Computed values

MoSe₂, free-standing 2D crystal | RPBE | average two-dimensional elastic modulus E_2D: 98.26 N/m
CoSe [No. 194], -2.4% uniaxial strain along [0001] | GGA-PBE | density of electronic states g(E) within roughly 0.2 eV on either side of the Fermi level: 0.892 states/eV per atom
InGa2P3 [P3m1], on the lattice of InGa2As3 | GGA-PBEsol | VRH shear modulus G: 38.25 GPa | Hill-averaged Young's modulus: 88.05 GPa | second-order elastic constant C11: 95.76 GPa | second-order elastic constant C12: 17.02 GPa | second-order elastic constant C13: 11.29 GPa
Cu₂InGaO₄ [No. 10] | PW91 | ΔH_f: -1.20 eV atom⁻¹
1T-NbSe₂ [No. 164], -2% biaxial strain in the (0001) plane | rev-vdW-DF2 | density of electronic states g(E) within roughly 0.2 eV on either side of the Fermi level: 0.554 states/eV per atom | mean Fermi velocity ⟨v_F⟩: 5.115 10⁵ m/s | E_strain: 8.340 meV/atom | mean in-plane stress σ_∥ (positive = tensile): -3.330 GPa
AgS [Pnma] | GGA-PBE | density: 5.300 g/cm³ | average nearest-neighbour interatomic distance: 2.347 Å | cell parameter a: 20.51 Å | unit cell dimension b: 7.570 Å | c: 4.518 Å | average distance from the S site to its first coordination shell: 2.639 Å
GeSi3 [C2/m] | GGA-PBE | cell volume per atom: 21.2 Å³/atom
CsLiAu₂ [No. 123], at 2 GPa | PW91 (remark: doubtful) | density of electronic states g(E) within roughly 0.2 eV on either side of the Fermi level: 0.113 states/eV per atom
HfZr₃S₈ [No. 38] | GGA-PBEsol | hole eff. mass (directional harmonic avg.): 0.362 m_e
TaNbV₂O₁₀ [No. 6], -1% uniaxial strain along [010] | GGA-PBE | first-shell Ta bond distance (max.): 2.264 Å | avg. transverse strain ε_T: 0.330 %
Li₄SiGeO₆ [No. 8], +2.4% uniaxial strain along [001], other dimensions held | GGA-PBEsol | average nearest-neighbour interatomic distance: 1.763 Å | shortest Si–neighbor distance in the first coordination shell: 1.612 Å | first-shell Si bond distance (max.): 1.703 Å
α-Si3N4 [P31c], +2% biaxial strain in the (0001) plane | LDA | E_strain: 12.38 meV/atom | mean in-plane stress σ_∥ (positive = tensile): 9.342 GPa